First-principles data

r2SCAN+rVV10//rev-vdW-DF2 gives CH$_3$OH* dissociating to CH$_2$OH* + H* on Rh(111) at 2.5 Me-amd/nm² (1.57 nm² cell, Me-amd: N,N'-dimethylacetamidinate) (remark: the same calculation in rev-vdW-DF2 missed its lab check on clean surfaces' barriers; the slab's lower magnetic state isn't used; it binds differently on the clean surface; the clean surface's cell may differ in width) an energy of the transition state less that on the clean surface, both relative to the gas of 0.11 eV.
r2SCAN+rVV10//rev-vdW-DF2 predicts that CH$_3$CH$_2$OH* → CH$_3$CH$_2$O* + H* on Ru(0001) with 0.6 p-cymene molecules per nm² preadsorbed (1.59 nm² cell, cymene: p-cymene) (remark: the same calculation in rev-vdW-DF2 missed its lab check on clean surfaces' barriers; the clean surface's cell may differ in width) has an energy of the transition state less that on the clean surface, both relative to the gas of -0.11 eV.
r2SCAN+rVV10//rev-vdW-DF2 gives the reaction Ir(MeCp)(chd)* → Ir(MeCp)* + chd* on Ir(111) precovered with 5.6 NH per nm² (1.61 nm² cell, chd: 1,3-cyclohexadiene) (remark: the same calculation in rev-vdW-DF2 missed its lab check on clean surfaces' barriers; the layer has a lower arrangement that the search missed; the search may have missed a lower arrangement of the layer; a lower path, on which other bonds change too, may exist; the clean surface's value is doubtful; DFT didn't follow the whole path; it binds differently on the clean surface) an energy of the transition state less that on the clean surface, both relative to the gas of 0.79 eV.
RPBE//rev-vdW-DF2 predicts that SiH$_2$Cl$_2$* → SiH$_2$Cl* + Cl* on Mo-precovered, Si-terminated Mo$_3$Si(110) (17.7 Mo/nm²) (slab cell with a surface area of 1.35 nm²) (remark: a reactant or product has no intact minimum; it binds differently on the clean surface; further bonds break past the saddle) has an energy of the transition state less that on the clean surface, both relative to the gas of 0.23 eV.